At the HSE06 on r2SCAN geometries level, (10-10) cleavage with Sc replacing Al atoms at the fracture plane in AlN (aluminium nitride) [P6_3mc] (B4 structure, planar density of scandium atoms 1.62/nm², equivalent to 1 in 4 primitive cells of the plane, zero net cell charge, atomic layers 1.79 Å apart at the cleavage plane, each half ending in Al and N) (remark: not checked against measurements; may depend on the slab's thickness) shows a change in the relaxed work of separation per Sc atom (its segregation energy from the crystal to the new surface, negative if it embrittles) of -0.98 eV, a relative change in the relaxed work of separation (from the pure crystal's) of -5.4 % and a relaxed work of separation (both faces together) of 4.42 J/m².